Simulation summary

| formula | system | method | remark | result |
|---|---|---|---|---|
| F-43m InAs host with tin incorporated at 1.56% of the arsenic lattice positions (2.8×10²⁰ cm⁻³) | neutral dopant superlattice, r2SCAN+rVV10 cell parameters of the undoped host | r²SCAN | not checked against measurements | mean stress-free linear lattice strain 0.121 %; relative change in lattice parameter per unit dopant concentration 4.36 Å3; theoretical change in Eg due only to the lattice strain from the dopants -0.020 eV |
| β-Ga2O3 (C2/m) with Ta on 8.33% of the Ga sites (3.2×10²¹ cm⁻³) | periodic array of neutral dopants, site beside 6 O, at the undoped r2SCAN lattice, site symmetry m | r²SCAN | not checked against measurements | mean stress-free linear lattice strain 1.243 %; fractional change in lattice parameter a upon cell relaxation 0.957 %; fractional change in lattice parameter b upon cell relaxation 1.813 %; linear strain along the a×b direction for a fully relaxed cell 0.961 %; relative change in lattice parameter per unit dopant concentration 3.92 Å3; theoretical change in Eg due only to the lattice strain from the dopants -0.293 eV |
| F-43m BP host with tin incorporated at 1.56% of the boron lattice positions (6.7×10²⁰ cm⁻³) | periodically repeated neutral dopants, lattice constants fixed at the undoped r2SCAN values | r²SCAN | not checked against measurements | mean stress-free linear lattice strain 0.487 %; relative change in lattice parameter per unit dopant concentration 7.27 Å3; theoretical change in Eg due only to the lattice strain from the dopants 0.020 eV |
| 2H-phase MoS2 (P63/mmc) with 6.25% substitution of Se for S (dopant density 2.3×10²¹ cm⁻³) | charge-neutral periodic doped supercell of the layered bulk, at the pristine r2SCAN+rVV10 lattice parameters | r2SCAN+rVV10 | not checked against measurements | mean stress-free linear lattice strain 0.329 %; fractional change in the c lattice constant if the supercell were relaxed 0.515 %; lattice strain ε⊥c for an unconstrained cell 0.236 %; relative change in lattice parameter per unit dopant concentration 1.43 Å3; theoretical change in Eg due only to the lattice strain from the dopants 0.024 eV |
| Si-substituted GaAlAs2 (P-4m2, 6.25% of Ga atoms replaced, dopant density 6.8×10²⁰ cm⁻³) | atomically ordered alloy, neutral dopants on a regular lattice, r2SCAN cell of the dopant-free crystal | r²SCAN | not checked against measurements; rough, as the carriers share unlike valleys | mean stress-free linear lattice strain 0.006 %; fractional change in the c lattice constant if the supercell were relaxed -0.017 %; lattice strain ε⊥c for an unconstrained cell 0.017 %; relative change in lattice parameter per unit dopant concentration 0.08 Å3; theoretical change in Eg due only to the lattice strain from the dopants 0.000 eV |
| ZnTe (F-43m) with Br on 3.12% of the Te sites (5.6×10²⁰ cm⁻³) | periodic array of neutral dopants, at the undoped r2SCAN+rVV10 lattice | r²SCAN | not checked against measurements; rough, as the carriers share unlike valleys | mean stress-free linear lattice strain 0.120 %; relative change in lattice parameter per unit dopant concentration 2.16 Å3; theoretical change in Eg due only to the lattice strain from the dopants -0.018 eV |
| 2H-WS2 (P63/mmc) with Sb on 6.25% of the S sites (2.3×10²¹ cm⁻³) | bulk layered crystal, periodic array of neutral dopants, at the undoped r2SCAN+rVV10 lattice | r2SCAN+rVV10 | not checked against measurements | mean stress-free linear lattice strain 1.017 %; fractional change in the c lattice constant if the supercell were relaxed 2.146 %; lattice strain ε⊥c for an unconstrained cell 0.453 %; relative change in lattice parameter per unit dopant concentration 4.43 Å3; theoretical change in Eg due only to the lattice strain from the dopants 0.106 eV |
| InAlP2 in the P-4m2 structure with 12.5% Ge occupancy of the In sublattice (1.4×10²¹ cm⁻³) | atomically ordered alloy, neutral dopants on a regular lattice, r2SCAN cell of the dopant-free crystal | r²SCAN | not checked against measurements | mean stress-free linear lattice strain -0.270 %; fractional change in the c lattice constant if the supercell were relaxed -0.040 %; lattice strain ε⊥c for an unconstrained cell -0.385 %; relative change in lattice parameter per unit dopant concentration -1.98 Å3; theoretical change in Eg due only to the lattice strain from the dopants -0.026 eV |
| BAs (F-43m) with Ge on 6.25% of the B sites (2.3×10²¹ cm⁻³) | periodic array of neutral dopants, at the undoped r2SCAN lattice | r²SCAN | not checked against measurements | mean stress-free linear lattice strain 1.185 %; relative change in lattice parameter per unit dopant concentration 5.19 Å3; theoretical change in Eg due only to the lattice strain from the dopants 0.037 eV |
| Hf-doped α-Ga2O3 (R-3c) with 3.12% of the Ga sites substituted (1.3×10²¹ cm⁻³) | periodically repeated neutral dopants, lattice constants fixed at the undoped r2SCAN values | r²SCAN | not checked against measurements | mean stress-free linear lattice strain 0.574 %; fractional change in the c lattice constant if the supercell were relaxed 0.566 %; lattice strain ε⊥c for an unconstrained cell 0.579 %; relative change in lattice parameter per unit dopant concentration 4.43 Å3; theoretical change in Eg due only to the lattice strain from the dopants -0.193 eV |
| MgZnO2:Ce (space group Pmc2₁) with Ce substituting 6.25% of Zn, [Ce_Zn] = 1.3×10²¹ cm⁻³ | atomically ordered alloy, neutral dopants on a regular lattice, r2SCAN cell of the dopant-free crystal | r²SCAN | not checked against measurements | mean stress-free linear lattice strain 0.789 %; fractional change in lattice parameter a upon cell relaxation 0.678 %; fractional change in lattice parameter b upon cell relaxation 1.103 %; fractional change in the c lattice constant if the supercell were relaxed 0.586 %; relative change in lattice parameter per unit dopant concentration 5.96 Å3; theoretical change in Eg due only to the lattice strain from the dopants -0.076 eV |
| AlSb (F-43m) with Mg on 1.56% of the Al sites (2.7×10²⁰ cm⁻³) | periodic array of neutral dopants, at the undoped r2SCAN+rVV10 lattice | r²SCAN | not checked against measurements | mean stress-free linear lattice strain 0.063 %; relative change in lattice parameter per unit dopant concentration 2.35 Å3; theoretical change in Eg due only to the lattice strain from the dopants 0.003 eV |